compound & space group & case & theory & ¹⁷O isotropic hyperfine coupling constant [MHz] & anisotropic part b of the ¹⁷O hyperfine interaction (A∥ = a_iso + 2b) [MHz] & CQ(¹⁷O) [MHz] & site spin magnetisation (Voronoi-cell integration) [electrons] \\
\hline
alpha-quartz silica & P3221 & nearest-neighbor V_Si–V_O pair, charge -1, spin 1/2, about C1 symmetry, nucleus: O with 1 Si at 1.60 Å, 2.43 Å from the atom with the most spin & PBEsol on HSE06 geometries & -58.6 & -67.4 & -6.92 & 0.458 \\